Simulation summary

Q: What does DFT-r2SCAN give for SnAg₃Se₃ [R3̄]?
A: The first-neighbor distance r(Ag–Se) is 2.66 Å and the first-neighbor distance r(Sn–Se) is 2.89 Å.

Q: What does DFT-r2SCAN give for Ti₃SiCN [P3̄m1]?
A: The first-neighbor distance r(Ti–C) is 2.08 Å, the first-neighbor distance r(Ti–N) is 2.10 Å and the first-neighbor distance r(Ti–Si) is 2.66 Å.

Task: estimate the DFT-r2SCAN result for AmMnSe₃ [Cmcm].
Answer: first-neighbor distance r(Mn–Se) 2.55 Å and first-neighbor distance r(Am–Se) 2.96 Å

Task: estimate the DFT-r2SCAN result for Cu6FeGeSe8 [F-43m].
Answer: first-neighbor distance r(Fe–Se) 2.36 Å, first-neighbor distance r(Cu–Se) 2.37 Å and first-neighbor distance r(Ge–Se) 2.41 Å

Q: What does DFT-r2SCAN give for Zn₂Co₂La₂C [C2/m]?
A: The first-neighbor distance r(Co–C) is 1.76 Å, the first-neighbor distance r(Co–Zn) is 2.41 Å and the first-neighbor distance r(La–C) is 2.75 Å.

Task: estimate the r2SCAN+U result for Pu₄UO₁₀ [I4/m].
Answer: first-neighbor distance r(Pu–O) 2.34 Å and first-neighbor distance r(U–O) 2.34 Å

Task: estimate the DFT-r2SCAN result for Sc₃As₂ [P4/m].
Answer: first-neighbor distance r(Sc–As) 2.64 Å

Q: What does DFT-r2SCAN give for Au₂Cu₉Pd [P4/mmm]?
A: The smallest copper–copper separation d_min is 2.59 Å, the first-neighbor distance r(Pd–Cu) is 2.59 Å and the first-neighbor distance r(Cu–Au) is 2.63 Å.

Q: What does DFT-r2SCAN give for RuMn₃Ta₄ [Pmmm]?
A: The first-neighbor distance r(Ta–Mn) is 2.59 Å and the first-neighbor distance r(Ta–Ru) is 2.67 Å.

Task: estimate the DFT-r2SCAN result for GaIn₂Sc₉ [P4/mmm].
Answer: first-neighbor distance r(Sc–Ga) 3.11 Å, smallest scandium–scandium separation d_min 3.11 Å and first-neighbor distance r(Sc–In) 3.17 Å

Q: What does DFT-r2SCAN give for Cu₂Ba₅ [C2/c]?
A: The first-neighbor distance r(Ba–Cu) is 3.29 Å.

Task: estimate the r2SCAN+rVV10 result for Ag₂LiCl₆ [P2₁/c].
Answer: first-neighbor distance r(Ag–Cl) 2.37 Å and first-neighbor distance r(Li–Cl) 2.37 Å